Calculated properties

Q: What does DFT-r2SCAN give for interphase-boundary diffusion of Zr along coincidence-matched Ru(0001)/Ti-terminated TiN(111) (periodic interface cell with 16:13 surface cells, 13.9° between the lattices, TiN strain 0.3% × 0.3%) (remark: this method missed its lab check; an idealized interface)?
A: The energy of the substitutional Zr above the most stable state of Zr there is 0.00 eV and the energy of the pair of substitutional Zr and a vacancy on Ru sites above the most stable state of Zr there is 1.28 eV.